DFT results

crystal & symmetry & case & theory & remark & defect formation energy [eV] \\
\hline
orthorhombic Rh$_2$Pt intermetallic & Pnma & neutral rhodium-on-platinum antisite (Rh$_{\mathrm{Pt}}$), 24-atom cell, Rh-rich & BLYP & doubtful: it includes the strain energy of another functional's geometry & -0.02 \\
trigonal Hg1 Se2 Te1 Zn2 & P3m1 & neutral vacant tellurium site (Va$_{\mathrm{Te}}$), 24-atom cell, from the pure elements & vdW-DF-C09 & doubtful: it includes the strain energy of another functional's geometry & 2.01 \\
triclinic Ge11 Si4 Sn1 & P1 & neutral vacant germanium site (Va$_{\mathrm{Ge}}$) (site 4 of 11), 32-atom cell, from the pure elements & MACE-MPA-0 (machine-learned potential) & - & 2.23 \\
monoclinic sodium titanium oxide (Na$_2$Ti$_6$O$_{13}$) & C2/m & neutral vacant oxygen site (Va$_{\mathrm{O}}$) (site 2 of 7), 42-atom cell, from the pure elements & GGA-PBEsol & doubtful & 5.60 \\
orthorhombic barium indium oxide (Ba$_2$In$_2$O$_5$) & Pmm2 & neutral hydrogen in an interstitial position (H$_{\mathrm{i}}$), 36-atom cell, from the pure elements & GGA-PBEsol & - & -0.40 \\
trigonal calcium yttrium nickel arsenide (CaYNi$_2$As$_2$) & P$\bar{3}$m1 & neutral vacant calcium site (Va$_{\mathrm{Ca}}$), 24-atom cell, from the pure elements & PET-OMAD-S (machine-learned potential) & - & 3.55 \\
Pb7S5Se2 & I4/mmm & neutral Pb-on-Se antisite, 28-atom cell, from the pure elements & HSE & doubtful: it includes the strain energy of another functional's geometry & 2.31 \\
hexagonal O4 Si1 Ti1 & P6$_3$mc & neutral vacant titanium site (Va$_{\mathrm{Ti}}$), 36-atom cell, from the pure elements & GGA-PBEsol & - & 17.51 \\